DFT results

Compound & Symmetry & Theory & Hole mass (harmonic mean over directions) [m_e] \\
\hline
Na2BaSiTe4 & No. 121 & mBEEF & 0.817 \\